r²SCAN+SOC predicts that a (1 1 0)-oriented surface of tetragonal CuPdHf2 (P4/mmm) (6.9 Å film) (remark: doubtful: it includes the strain energy of another functional's geometry) has a surface energy σ of 1.8 J/m^2.

MACE-MPA-0 (machine-learned potential) gives a (1 1 0)-oriented surface of tetragonal AlAu3Mn2 (P4mm) (7.1 Å film) a surface energy σ of 0.8 J/m^2.

vdW-DF2 predicts that a (1 0 0)-oriented surface of tetragonal ScSr2O3Cl (P4/nmm) (8.1 Å film) (remark: doubtful: it includes the strain energy of another functional's geometry) has a surface energy σ of 0.9 J/m^2.

r²SCAN predicts that a (1 1 0)-oriented surface of tetragonal GaPd2Ti2Sb (I-42d) (6.4 Å film) (remark: doubtful: it includes the strain energy of another functional's geometry) has a surface energy σ of 1.7 J/m^2.

SevenNet-l3i5 (machine-learned potential) gives a (0 1 0)-oriented surface of monoclinic Zr3HfS6 (C2/m) (5.3 Å film) a surface energy σ of 0.5 J/m^2.

r²SCAN predicts that a (1 1 0)-oriented surface of cubic HgYb (Pm-3m) (15.6 Å film) has a surface energy σ of 0.9 J/m^2.

GGA-PBEsol gives a (11-20)-oriented surface of trigonal GaBAs2 (P3m1) (7.3 Å film) a surface energy σ of 0.5 J/m^2.

r²SCAN+D3(BJ) gives a (1 0 0)-oriented surface of tetragonal KCsS (P4/nmm) (7.6 Å film) a surface energy σ of 0.4 J/m^2.

DFT-LDA predicts that the (110) surface of Sc4FeGa3 (P4/mmm) (11.3 Å film) (remark: doubtful: it includes the strain energy of another functional's geometry) has a surface energy σ of 1.7 J/m^2.

HSE predicts that a (1 0 0)-oriented surface of tetragonal CoTi2 (I4/mmm) (11.8 Å film) (remark: doubtful: it includes the strain energy of another functional's geometry) has a surface energy σ of 2.4 J/m^2.

GGA-PBEsol gives a (1 1 0)-oriented surface of tetragonal In2TaTi3 (P4/mmm) (9.3 Å film) a surface energy σ of 1.8 J/m^2.

GGA-PBEsol predicts that a (1 1 0)-oriented surface of tetragonal BiScSe (P4/nmm) (5.4 Å film) has a surface energy σ of 0.5 J/m^2.

r²SCAN+SOC predicts that the (100) surface of Rb2HgGeSe4 (I-4) (7.7 Å film) (remark: doubtful: it includes the strain energy of another functional's geometry) has a surface energy σ of 0.2 J/m^2.

GGA-PBEsol gives the (100) surface of VPd7 (I4/mmm) (5.8 Å film) a surface energy σ of 2.1 J/m^2.

r²SCAN predicts that the (100) surface of LiBa2AlS4 (P21/m) (13.7 Å film) has a surface energy σ of 0.7 J/m^2.

DFT-LDA predicts that a (1 1 0)-oriented surface of orthorhombic SnGe2Se2Te (Cmc2_1) (5.7 Å film) (remark: doubtful: it includes the strain energy of another functional's geometry) has a surface energy σ of 0.2 J/m^2.

HSE predicts that a (1 0 0)-oriented surface of tetragonal Cu4Ni4Pd (I4/mmm) (7.6 Å film) (remark: doubtful: it includes the strain energy of another functional's geometry) has a surface energy σ of 1.0 J/m^2.

DFT-LDA predicts that the (010) surface of Ca2AgCu2 (C2/c) (5.6 Å film) (remark: doubtful: it includes the strain energy of another functional's geometry) has a surface energy σ of 0.9 J/m^2.

HISS predicts that the (10-10) surface of ZrMoN2 (P31m) (15.1 Å film) (remark: doubtful: it includes the strain energy of another functional's geometry) has a surface energy σ of 3.3 J/m^2.

HSE predicts that a (1 1 0)-oriented surface of tetragonal AuPdV (I4mm) (13.6 Å film) (remark: doubtful: it includes the strain energy of another functional's geometry) has a surface energy σ of -0.2 J/m^2.

GGA-PBEsol gives the (11-20) surface of SrAs (P-6m2) (14.4 Å film) a surface energy σ of 0.8 J/m^2.

HSE predicts that a (1 0 0)-oriented surface of tetragonal Ga3ZnY (I4mm) (12.5 Å film) (remark: doubtful: it includes the strain energy of another functional's geometry) has a surface energy σ of 0.7 J/m^2.

r²SCAN gives a (0 1 0)-oriented surface of orthorhombic AlInN2 (Pna2_1) (16.6 Å film) a surface energy σ of 2.0 J/m^2.

GGA-PBEsol gives the (001) surface of RuAs3 (P-1) (19.3 Å film) a surface energy σ of 1.3 J/m^2.